O vacancy with added N near the amorphous Al2O3/amorphous InGaZn4O7 interface, depth in a-Al2O3 = 0.4 Å, relative to interface 2 by HSE (remark: one site in one model; this method missed its lab check) -> +1/-1 trap level above the valence band edge of amorphous InGaZn4O7 1.53 eV
O vacancy with added H and F near the interface of amorphous HfO2 on amorphous InGaZn4O7, depth in a-InGaZn4O7 = 0.6 Å, relative to interface 1 by HISS (remark: one site in one model; one charge is only metastable; the same calculation in HSE06 missed its lab check) -> +2/+1 trap level above the valence band edge of amorphous InGaZn4O7 6.29 eV